When an O atom (bonded to 2 Ga and 1 Zn; 2.76 Å from the defect) at interstitial H (charge -1; as H on metal; nearest metals Zn at 1.6 Å, Ga at 1.8 Å, Ga at 2.7 Å, Ga at 2.8 Å and Ga at 2.8 Å) in amorphous Ga-Zn oxide (Ga:Zn = 5:1) is calculated with DFT (r2SCAN) (remark: not checked against measurements; a learned potential made the glass; usually not the lowest form at this charge; without the cell's charged background, about 0.2 eV higher per unit of positive charge; with the core hole its sign may differ), the O 1s XPS binding energy shift (initial-state approximation) referenced to the mean of all O sites in the defect-free film is 0.24 eV and the O 1s binding energy shift without final-state effects, relative to the same atom in the absence of the defect is -0.02 eV.
We ran DFT (r2SCAN) on an O atom (bonded to 4 Zn; 2.64 Å from the defect) at an O vacancy (charge +2; the missing O was bonded to 4 Zn; nearest metals Zn at 1.9 Å, Zn at 2.2 Å, Zn at 2.4 Å, Zn at 2.7 Å and Zn at 2.9 Å) in In-Ga-Zn oxide (amorphous, 1:1:2 metal atomic ratio) (remark: not checked against measurements; a learned potential made the glass; without the cell's charged background, about 0.2 eV higher per unit of positive charge; with the core hole its sign may differ) and found that its O 1s XPS binding energy shift (initial-state approximation) referenced to the mean of all O sites in the defect-free film is 0.56 eV and its O 1s binding energy shift without final-state effects, relative to the same atom in the absence of the defect is 0.51 eV.
We ran DFT (r2SCAN) on an O atom (bonded to 4 In; 3.18 Å from the defect) at interstitial H (charge +1; as a hydroxyl; nearest metals In at 2.6 Å, In at 2.6 Å, In at 2.6 Å, In at 2.7 Å and In at 2.8 Å) in non-crystalline In$_2$O$_3$ (remark: not checked against measurements; a learned potential made the glass; without the cell's charged background, about 0.2 eV higher per unit of positive charge; with the core hole its sign may differ) and found that its O 1s XPS binding energy shift (initial-state approximation) referenced to the mean of all O sites in the defect-free film is 0.08 eV and its O 1s binding energy shift without final-state effects, relative to the same atom in the absence of the defect is 0.07 eV.
When an O atom (bonded to 2 Ga and 2 Zn; 2.89 Å from the defect) at an O vacancy with one H 3.9 Å away (charge -1; as H on metal; the missing O was bonded to 2 Ga and 1 Zn; the metals nearest to the vacant site are Ga at 1.3 Å, Ga at 2.1 Å, In at 2.1 Å, Ga at 3.3 Å and Ga at 3.4 Å) in In-Ga-Zn oxide (amorphous, 1:2:1 metal atomic ratio) is calculated with DFT (r2SCAN) (remark: not checked against measurements; a learned potential made the glass; metals trap two of the electrons, and in HSE06 such forms are almost never as stable as charge +1; without the cell's charged background, about 0.2 eV higher per unit of positive charge; with the core hole its sign may differ), the O 1s XPS binding energy shift (initial-state approximation) referenced to the mean of all O sites in the defect-free film is -0.27 eV and the O 1s binding energy shift without final-state effects, relative to the same atom in the absence of the defect is -0.08 eV.
We ran DFT (r2SCAN) on an O atom (bonded to 2 In and 1 Ga; to 2 In and 2 Ga without the defect; 2.18 Å from the defect) at an O vacancy (charge +2; the missing O was bonded to 1 In and 2 Ga; nearest metals In at 1.9 Å, Ga at 2.2 Å, Ga at 2.7 Å, Ga at 3.4 Å and Ga at 3.5 Å) in In-Ga-Zn oxide (amorphous, 3:2:1 metal atomic ratio) (remark: not checked against measurements; a learned potential made the glass; includes a lasting rearrangement of the glass; without the cell's charged background, about 0.2 eV higher per unit of positive charge; with the core hole its sign may differ) and found that its O 1s XPS binding energy shift (initial-state approximation) referenced to the mean of all O sites in the defect-free film is -0.27 eV and its O 1s binding energy shift without final-state effects, relative to the same atom in the absence of the defect is -0.69 eV.
When an O atom (bonded to 1 In, 1 Ga and 1 Zn; 2.97 Å from the defect) at an O vacancy holding one H (charge +1; as H on metal; the missing O was bonded to 1 In, 1 Ga and 1 Zn; nearest metals Ga at 1.7 Å, In at 2.3 Å, Zn at 2.4 Å, In at 3.3 Å and Zn at 3.3 Å) in In-Ga-Zn oxide (amorphous, 2:1:2 metal atomic ratio) is calculated with DFT (r2SCAN) (remark: not checked against measurements; a learned potential made the glass; without the cell's charged background, about 0.2 eV higher per unit of positive charge; with the core hole its sign may differ), the O 1s XPS binding energy shift (initial-state approximation) referenced to the mean of all O sites in the defect-free film is -0.45 eV and the O 1s binding energy shift without final-state effects, relative to the same atom in the absence of the defect is -0.24 eV.
We ran DFT (r2SCAN) on an O atom (bonded to 4 In; 3.23 Å from the defect) at an O vacancy holding two H (charge 0; as two H on metals; the missing O was bonded to 2 Ga and 1 Zn; nearest metals Ga at 1.6 Å, Ga at 2.1 Å, Zn at 2.1 Å, Ga at 3.2 Å and In at 3.5 Å) in amorphous In-Ga-Zn oxide (In:Ga:Zn = 10:1:1) (remark: not checked against measurements; a learned potential made the glass; includes a lasting rearrangement of the glass; with the core hole its sign may differ) and found that its O 1s XPS binding energy shift (initial-state approximation) referenced to the mean of all O sites in the defect-free film is 0.03 eV and its O 1s binding energy shift without final-state effects, relative to the same atom in the absence of the defect is -0.18 eV.
When an O atom (bonded to 1 Ga and 2 Zn; 2.72 Å from the defect) at interstitial H (charge -1; as H on metal; nearest metals Zn at 1.7 Å, Zn at 1.7 Å, Ga at 3.1 Å, Ga at 3.2 Å and Ga at 3.4 Å) in amorphous Ga-Zn oxide (Ga:Zn = 1:1) is calculated with DFT (r2SCAN) (remark: not checked against measurements; a learned potential made the glass; usually not the lowest form at this charge; without the cell's charged background, about 0.2 eV higher per unit of positive charge; with the core hole its sign may differ), the O 1s XPS binding energy shift (initial-state approximation) referenced to the mean of all O sites in the defect-free film is -0.58 eV and the O 1s binding energy shift without final-state effects, relative to the same atom in the absence of the defect is -0.40 eV.
When an O atom (bonded to 1 In and 2 Ga; 2.96 Å from the defect) at interstitial H (charge +1; as a hydroxyl; nearest metals In at 2.4 Å, Ga at 2.4 Å, Ga at 2.5 Å, In at 2.6 Å and In at 3.8 Å) in amorphous In-Ga-O with In:Ga = 1:1 is calculated with DFT (r2SCAN) (remark: not checked against measurements; a learned potential made the glass; without the cell's charged background, about 0.2 eV higher per unit of positive charge; with the core hole its sign may differ), the O 1s XPS binding energy shift (initial-state approximation) referenced to the mean of all O sites in the defect-free film is 0.73 eV and the O 1s binding energy shift without final-state effects, relative to the same atom in the absence of the defect is 0.24 eV.
We ran DFT (r2SCAN) on an O atom (bonded to 1 In, 1 Ga and 1 Zn; 2.98 Å from the defect) at an O vacancy holding two H (charge 0; as two H on metals; the missing O was bonded to 1 In and 3 Zn; nearest metals Zn at 1.8 Å, In at 1.9 Å, Zn at 2.0 Å, Zn at 3.2 Å and Zn at 3.2 Å) in InGaZnO$_4$ (amorphous, low density, 4.75 g/cm³) (remark: not checked against measurements; a learned potential made the glass; includes a lasting rearrangement of the glass; with the core hole its sign may differ) and found that its O 1s XPS binding energy shift (initial-state approximation) referenced to the mean of all O sites in the defect-free film is 0.13 eV and its O 1s binding energy shift without final-state effects, relative to the same atom in the absence of the defect is 0.02 eV.
We ran DFT (r2SCAN) on an O atom (bonded to 3 Ga; 3.73 Å from the defect) at interstitial H (charge -1; as a hydroxyl; nearest metals Ga at 2.5 Å, Ga at 2.5 Å, Ga at 2.7 Å, Ga at 2.9 Å and Ga at 3.1 Å) in non-crystalline Ga$_2$O$_3$ (remark: not checked against measurements; a learned potential made the glass; metals trap two of the electrons; without the cell's charged background, about 0.2 eV higher per unit of positive charge; with the core hole its sign may differ) and found that its O 1s XPS binding energy shift (initial-state approximation) referenced to the mean of all O sites in the defect-free film is -0.15 eV and its O 1s binding energy shift without final-state effects, relative to the same atom in the absence of the defect is -0.01 eV.
When an O atom (bonded to 3 In and 1 Zn; 3.22 Å from the defect) at interstitial H (charge -1; as H on metal; nearest metals In at 1.9 Å, Zn at 2.0 Å, In at 2.2 Å, In at 3.2 Å and In at 3.2 Å) in amorphous In-Zn oxide (In:Zn = 1:2) is calculated with DFT (r2SCAN) (remark: not checked against measurements; a learned potential made the glass; usually not the lowest form at this charge; without the cell's charged background, about 0.2 eV higher per unit of positive charge; with the core hole its sign may differ), the O 1s XPS binding energy shift (initial-state approximation) referenced to the mean of all O sites in the defect-free film is -0.06 eV and the O 1s binding energy shift without final-state effects, relative to the same atom in the absence of the defect is -0.05 eV.
We ran DFT (r2SCAN) on an O atom (bonded to 2 Ga and 1 Zn; 3.78 Å from the defect) at an O vacancy holding two H (charge +2; as one H on metal and a hydroxyl; the missing O was bonded to 1 In, 1 Ga and 1 Zn; nearest metals Ga at 2.0 Å, In at 2.2 Å, Zn at 2.2 Å, Ga at 3.2 Å and Ga at 3.8 Å) in In-Ga-Zn oxide (amorphous, 1:4:1 metal atomic ratio) (remark: not checked against measurements; a learned potential made the glass; without the cell's charged background, about 0.2 eV higher per unit of positive charge; with the core hole its sign may differ) and found that its O 1s XPS binding energy shift (initial-state approximation) referenced to the mean of all O sites in the defect-free film is -0.70 eV and its O 1s binding energy shift without final-state effects, relative to the same atom in the absence of the defect is -0.05 eV.
We ran DFT (r2SCAN) on an O atom (bonded to 4 In; 3.98 Å from the defect) at two interstitial H from a split H2 (charge 0; as one H on metal and a hydroxyl; the metals nearest to either H are Zn at 1.8 Å, In at 2.0 Å, Zn at 2.5 Å, In at 2.6 Å and In at 2.6 Å) in amorphous In-Zn-O with In:Zn = 2:1 (remark: not checked against measurements; a learned potential made the glass; with the core hole its sign may differ) and found that its O 1s XPS binding energy shift (initial-state approximation) referenced to the mean of all O sites in the defect-free film is -0.21 eV and its O 1s binding energy shift without final-state effects, relative to the same atom in the absence of the defect is -0.03 eV.
We ran DFT (r2SCAN) on an O atom (bonded to 3 In and 1 Zn; to 2 In and 2 Zn without the defect; 3.80 Å from the defect) at interstitial H (charge -1; as a hydroxyl; nearest metals Zn at 2.3 Å, Zn at 2.3 Å, Zn at 2.6 Å, In at 2.6 Å and In at 2.6 Å) in amorphous In-Zn-O with In:Zn = 1:5 (remark: not checked against measurements; a learned potential made the glass; metals trap two of the electrons, and in HSE06 such forms are almost never as stable as charge +1; without the cell's charged background, about 0.2 eV higher per unit of positive charge; with the core hole its sign may differ) and found that its O 1s XPS binding energy shift (initial-state approximation) referenced to the mean of all O sites in the defect-free film is -0.35 eV and its O 1s binding energy shift without final-state effects, relative to the same atom in the absence of the defect is -0.43 eV.
We ran DFT (r2SCAN) on an O atom (neighbours Zn at 1.89 Å (which has 2 O), Zn at 1.92 Å (4 O), Zn at 1.95 Å (4 O); 2.8 Å from the defect) at an O vacancy (charge 0; the missing O was bonded to 4 Zn; nearest metals Zn at 1.4 Å, Zn at 1.4 Å, Zn at 1.7 Å, Zn at 3.1 Å and Zn at 3.4 Å) in amorphous Ga-Zn-O with Ga:Zn = 1:2 (remark: not checked against measurements; a learned potential made the glass; with the core hole its sign may differ) and found that its O 1s XPS binding energy shift (initial-state approximation) referenced to the mean of all O sites in the defect-free film is -0.65 eV and its O 1s binding energy shift without final-state effects, relative to the same atom in the absence of the defect is -0.91 eV.
We ran DFT (r2SCAN) on an O atom (bonded to 4 In; 3.14 Å from the defect) at an O vacancy holding two H (charge +2; as one H on metal and a hydroxyl; the missing O was bonded to 1 In and 2 Zn; nearest metals Zn at 1.9 Å, Zn at 2.0 Å, In at 2.1 Å, In at 3.3 Å and Ga at 3.4 Å) in In-Ga-Zn oxide (amorphous, 3:1:2 metal atomic ratio) (remark: not checked against measurements; a learned potential made the glass; without the cell's charged background, about 0.2 eV higher per unit of positive charge; with the core hole its sign may differ) and found that its O 1s XPS binding energy shift (initial-state approximation) referenced to the mean of all O sites in the defect-free film is 0.06 eV and its O 1s binding energy shift without final-state effects, relative to the same atom in the absence of the defect is 0.09 eV.
We ran DFT (r2SCAN) on an O atom (bonded to 2 Ga and 1 Zn; 3.68 Å from the defect) at interstitial H (charge -1; as a hydroxyl; nearest metals Ga at 2.5 Å, Zn at 2.6 Å, Ga at 2.7 Å, Zn at 2.7 Å and Zn at 2.9 Å) in amorphous Ga-Zn-O with Ga:Zn = 2:1 (remark: not checked against measurements; a learned potential made the glass; metals trap two of the electrons; includes a lasting rearrangement of the glass; without the cell's charged background, about 0.2 eV higher per unit of positive charge; with the core hole its sign may differ) and found that its O 1s XPS binding energy shift (initial-state approximation) referenced to the mean of all O sites in the defect-free film is -0.07 eV and its O 1s binding energy shift without final-state effects, relative to the same atom in the absence of the defect is -0.17 eV.
We ran DFT (r2SCAN) on an O atom (bonded to 2 In and 2 Zn; 2.70 Å from the defect) (the lower in shift of 2 such) at an O vacancy with one H 4.6 Å away (charge -1; as H on metal; the missing O was bonded to 3 In and 1 Zn; the metals nearest to the vacant site are In at 1.7 Å, In at 2.3 Å, In at 2.5 Å, In at 2.5 Å and Zn at 3.5 Å) in amorphous In-Zn oxide (In:Zn = 1:1) (remark: not checked against measurements; a learned potential made the glass; it may ionize in a larger cell; metals trap two of the electrons, and in HSE06 such forms are almost never as stable as charge +1; without the cell's charged background, about 0.2 eV higher per unit of positive charge; with the core hole its sign may differ) and found that its O 1s XPS binding energy shift (initial-state approximation) referenced to the mean of all O sites in the defect-free film is -0.02 eV and its O 1s binding energy shift without final-state effects, relative to the same atom in the absence of the defect is -0.03 eV.
When an O atom (bonded to 1 Ga and 3 Zn; 2.80 Å from the defect) at an O vacancy holding two H (charge +2; as one H on metal and a hydroxyl; the missing O was bonded to 1 Ga and 3 Zn; nearest metals Ga at 1.7 Å, Zn at 2.1 Å, Zn at 2.1 Å, Zn at 2.3 Å and Zn at 3.4 Å) in amorphous Ga-Zn-O with Ga:Zn = 1:5 is calculated with DFT (r2SCAN) (remark: not checked against measurements; a learned potential made the glass; without the cell's charged background, about 0.2 eV higher per unit of positive charge; with the core hole its sign may differ), the O 1s XPS binding energy shift (initial-state approximation) referenced to the mean of all O sites in the defect-free film is -0.18 eV and the O 1s binding energy shift without final-state effects, relative to the same atom in the absence of the defect is 0.11 eV.
When an O atom (bonded to 4 In; 3.46 Å from the defect) at interstitial H (charge -1; as a hydroxyl; nearest metals In at 2.4 Å, Ga at 2.5 Å, In at 2.8 Å, In at 2.8 Å and In at 3.2 Å) in In-Ga-Zn oxide (amorphous, 2:1:1 metal atomic ratio) is calculated with DFT (r2SCAN) (remark: not checked against measurements; a learned potential made the glass; it may ionize in a larger cell; metals trap two of the electrons, and in HSE06 such forms are almost never as stable as charge +1; includes a lasting rearrangement of the glass; without the cell's charged background, about 0.2 eV higher per unit of positive charge; with the core hole its sign may differ), the O 1s XPS binding energy shift (initial-state approximation) referenced to the mean of all O sites in the defect-free film is -0.16 eV and the O 1s binding energy shift without final-state effects, relative to the same atom in the absence of the defect is 0.06 eV.
We ran DFT (r2SCAN) on an O atom (bonded to 2 In and 1 Ga; 2.90 Å from the defect) at interstitial H (charge +1; as a hydroxyl; nearest metals Ga at 2.4 Å, In at 2.6 Å, In at 2.7 Å, In at 2.9 Å and In at 3.1 Å) in amorphous In-Ga-O with In:Ga = 3:1 (remark: not checked against measurements; a learned potential made the glass; without the cell's charged background, about 0.2 eV higher per unit of positive charge; with the core hole its sign may differ) and found that its O 1s XPS binding energy shift (initial-state approximation) referenced to the mean of all O sites in the defect-free film is 0.03 eV and its O 1s binding energy shift without final-state effects, relative to the same atom in the absence of the defect is 0.27 eV.
We ran DFT (r2SCAN) on an O atom (bonded to 2 In and 1 Ga; 3.89 Å from the defect) at an O vacancy holding two H (charge +2; as one H on metal and a hydroxyl; the missing O was bonded to 1 In and 2 Ga; nearest metals Ga at 1.9 Å, In at 1.9 Å, Ga at 3.1 Å, Ga at 3.2 Å and Ga at 3.6 Å) in In-Ga-Zn oxide (amorphous, 2:3:1 metal atomic ratio) (remark: not checked against measurements; a learned potential made the glass; includes a lasting rearrangement of the glass; without the cell's charged background, about 0.2 eV higher per unit of positive charge; with the core hole its sign may differ) and found that its O 1s XPS binding energy shift (initial-state approximation) referenced to the mean of all O sites in the defect-free film is -0.06 eV and its O 1s binding energy shift without final-state effects, relative to the same atom in the absence of the defect is -0.03 eV.
When an O atom (bonded to 3 In and 2 Zn; to 3 In and 1 Zn without the defect; 3.14 Å from the defect) at an O vacancy (charge +2; the missing O was bonded to 2 In and 2 Zn; nearest metals Zn at 1.8 Å, In at 2.6 Å, Zn at 2.6 Å, In at 2.7 Å and In at 3.4 Å) in amorphous In-Ga-Zn oxide (In:Ga:Zn = 2:1:3) is calculated with DFT (r2SCAN) (remark: not checked against measurements; a learned potential made the glass; includes a lasting rearrangement of the glass; without the cell's charged background, about 0.2 eV higher per unit of positive charge; with the core hole its sign may differ), the O 1s XPS binding energy shift (initial-state approximation) referenced to the mean of all O sites in the defect-free film is -0.53 eV and the O 1s binding energy shift without final-state effects, relative to the same atom in the absence of the defect is -0.37 eV.